PbCdSSe [P63mc] by AM05 -> conduction-band effective mass 0.24 m₀
MoTa2NbC4 [Pmmm] by PET-OMAD-S (machine-learned potential) -> E_f -0.5 eV atom⁻¹
Fe6Co3SiGe2 [C2/m] by hybrid DFT (HSE06) -> net spin moment 2.0 Bohr magnetons per atom
GeHfO4 [Cmmm] by DFT (LDA) -> direction-averaged hole mass m_h (harmonic mean) 1.652 m₀
KGeAs [P3m1] by PET-OMat-S (machine-learned potential) (remark: without LO-TO splitting) -> highest optical phonon frequency at Γ 244 cm-1
Ga3PdBa [I4mm] by MACE-MPA-0 (machine-learned potential) (remark: without LO-TO splitting) -> highest optical phonon frequency at Γ 153 cm-1
Ti2InO [P63/mmc] by DFT (PBEsol) (remark: without LO-TO splitting) -> highest optical phonon frequency at Γ 485 cm-1
CdPbSe2 [R3m], at the lattice parameters of PbHgSe2 by B1WC -> calculated E_gap 1.8 eV
ordered In0.5Al0.5P [Pmm2] by DFT (LDA) -> cell volume per atom 22 Å3/atom
HgBeS2 [Pmc2_1] by DFT (PBEsol) -> incompressibility 75 GPa
ordered Si0.5Ge0.5 [P4_322], under uniaxial strain of -1.2% in the [001] direction by GFN1-xTB (tight binding) -> cell volume per atom 23 Å3/atom
AlBNP [Pmm2], -1% biaxial strain in the (010) plane by DFT (LDA) -> N(E) within ~0.2 eV of E_F 0.164 states/eV per atom, average Fermi velocity 8.574 10⁵ m/s, E_strain 1.359 meV/atom, mean in-plane normal stress in the tension-positive convention -1.810 GPa